| Compound | Symmetry | System | observed | Method | Result |
|---|---|---|---|---|---|
| monoclinic BeCdZnS3 | Cm | - | - | HSE | calculated direct band gap 3.164 eV |
| cubic ordered Sc0.75In0.25N | Pm-3m | P = 6 GPa | - | HSE | calculated direct band gap 1.770 eV |
| rhombohedral LaRhF6 | R-3 | - | - | HSE | calculated direct band gap 4.547 eV |
| tetragonal GaBP2 | P-4m2 | - | - | LC-ωPBE | calculated direct band gap 6.006 eV |
| thortveitite (Sc2Si2O7) | C2/m | +3% biaxial strain parallel to (100) | - | r2SCAN+D3(BJ)-ATM | calculated direct band gap 4.807 eV |
| rhombohedral NaInO2 | R3m | - | NaInO2 (R-3m): band gap 3.9 eV (powder) | HSE | calculated direct band gap 3.434 eV |
| spinel MgIn2Se4 | - | - | - | r2SCAN0 | calculated direct band gap 2.897 eV |
| orthorhombic ordered Sc0.5In0.25Al0.25N | Cmmm | -3% biaxial strain parallel to (100) | - | GGA-PBEsol | calculated direct band gap 0.632 eV |
| tetragonal ordered Cs0.8K0.2F | I4 | - | - | DFT-LDA | calculated direct band gap 5.248 eV |
| tetragonal ordered In0.5Al0.5P | P-4m2 | +1.5% biaxial strain parallel to (100) | In0.5Al0.5P (alloy, F-43m): smallest direct gap 2.61 eV (film, 6e+17 carriers per cm³, p-type cladding layer in laser structure, photoreflectance) | r2SCANh | calculated direct band gap 2.141 eV |
| cubic Be4Se3O | P-43m | -1% uniaxial deformation along [110] | - | HSE | calculated direct band gap 2.554 eV |
| trigonal SiC | P3m1 | -3% uniaxial deformation along [11-20] | unstrained SiC (3C, F-43m): smallest direct gap 6.0 eV (298 K) | HSE | calculated direct band gap 3.670 eV; energy relative to the unstrained structure 15.21 meV atom⁻¹; uniaxial stress σ (positive in tension) -16.11 GPa |